1. InAl2BP4 [C2], Ga substituting for B, 1 in 6: PBEsol substitutional energy -2.05 eV
2. In6GaP3As4 [R3m], Si at the As position (site 4 of 4), 1-in-16 replacement: PBEsol substitutional energy 1.38 eV
3. cubic BaFeO3 [Pm-3m], Sn at the Fe position, 1-in-8 replacement: PBEsol (remark: doubtful) substitutional energy -0.82 eV
4. RhCo8S8 [I4/mmm], Fe at the Co position, 1-in-16 replacement: PBEsol substitutional energy 0.10 eV
5. NaInSb [P1], As substituting for Sb (8-fold site), 1 in 12: r2SCAN substitutional energy -0.21 eV
6. Ti5Si4 [P41212], Sb at the Si position (site 2 of 2), 1-in-16 replacement: r2SCAN substitutional energy 0.91 eV
7. HgCr2Se4 [I41/amd], Ag at the Hg position, 1-in-4 replacement: PBEsol substitutional energy 0.21 eV
8. Ta3CN2 [P-6m2], S at the N position (site 1 of 2), 1-in-16 replacement: MACE-MPA-0 (machine-learned potential) substitutional energy 1.60 eV
9. Mo4S5Se2Te, Cl substituting for Se (site 2 of 2) in a sheet, 1 in 8: HSE06 substitutional energy 1.03 eV
10. CdZn4O5 [I-4m2], Ga at the Zn position (site 1 of 2), 1-in-20 replacement: r²SCAN+rVV10 substitutional energy -0.85 eV
11. WAl5 [P6322], Nb at the W position, 1-in-6 replacement: TPSS (remark: doubtful: it includes the strain energy of another functional's geometry) substitutional energy -0.61 eV
12. Ti5W3C4 [R3m], Hf at the W position (site 3 of 3), 1-in-12 replacement: r2SCAN substitutional energy -0.90 eV
13. Tl2Cr2PbO8 [R-3m], Co at the Cr position, 1-in-4 replacement: PBEsol substitutional energy 5.97 eV
14. HfMoN [P4/nmm], O substituting for N, 1 in 8: BEEF-vdW (remark: doubtful: it includes the strain energy of another functional's geometry) substitutional energy -1.77 eV
15. ZrTiTe4 [P2/m], Ca at the Ti position, 1-in-4 replacement: LDA substitutional energy -0.22 eV
16. Mg2Mo3O8 [P63mc], In at the Mg position (6-fold site), 1-in-4 replacement: r2SCAN (remark: doubtful: a label or description may not fit the structure that was computed) substitutional energy 3.01 eV
17. montroydite (HgO), Cd at the Hg position, 1-in-16 replacement: HSE06+D3(BJ) (remark: doubtful: it includes the strain energy of another functional's geometry) substitutional energy -1.20 eV
18. TiVAl2 [P4/mmm], Nb at the Ti position, 1-in-9 replacement: r2SCAN substitutional energy 0.11 eV
19. TaMo7 [R-3m], W at the Mo position (site 2 of 4), 1-in-28 replacement: HSE06 substitutional energy 0.02 eV
20. SiGe [P1], Ga at the Si position (site 6 of 7), 1-in-14 replacement: LDA (remark: doubtful: it includes the strain energy of another functional's geometry) substitutional energy 0.26 eV
21. In4Al2NP5 [Pm], Cd at the Al position (site 2 of 2), 1-in-4 replacement: r²SCAN+rVV10 substitutional energy 2.01 eV
22. Ca2CoNi3As4 [C222], Pd at the Ni position (4-fold site), 1-in-9 replacement: r2SCAN substitutional energy -0.34 eV
23. chalcopyrite AgAlTe2, Ir at the Ag position, 1-in-10 replacement: r2SCAN substitutional energy 2.56 eV
24. Ba5SrMg4 [P4/mmm], Ca at the Ba position (4-fold site), 1-in-20 replacement: PET-OMAD-S (machine-learned potential) substitutional energy 0.06 eV
25. Cu2SnCl6 [R3], I at the Cl position (site 2 of 2), 1-in-24 replacement: HSE06+D3(BJ) substitutional energy 0.56 eV
26. Ta2O5 [Cmmm], Nb substituting for Ta, 1 in 8: PET-OMat-S (machine-learned potential) substitutional energy 1.18 eV
27. rhombohedral BiFeO3, Cr at the Bi position, 1-in-8 replacement: optB88-vdW (remark: doubtful: it includes the strain energy of another functional's geometry) substitutional energy -0.96 eV
28. ZrTiMoIr [F-43m], Hf at the Ti position, 1-in-8 replacement: r²SCAN+rVV10 substitutional energy 0.04 eV
29. Cu2ZnSnSe3Te [Cm], As at the Te position, 1-in-4 replacement: rev-vdW-DF2 (remark: doubtful: it includes the strain energy of another functional's geometry) substitutional energy 0.50 eV
30. Hf2CoNiSi2 [R3m], Sb at the Si position (next to 3 Co and 1 Ni), 1-in-8 replacement: HSE06 (remark: doubtful: it includes the strain energy of another functional's geometry) substitutional energy -0.59 eV
31. Ta2MoSe4Te2 [P3m1], Sb at the Te position (site 2 of 2), 1-in-8 replacement: r²SCAN+rVV10 substitutional energy 1.17 eV
32. Nb4InGaB2 [P-6m2], Ge at the Ga position, 1-in-4 replacement: r²SCAN+SOC substitutional energy -0.18 eV